Computed values

According to N12, GaS2SbTe (Cc) has a theoretical band-gap energy of 1.2 eV.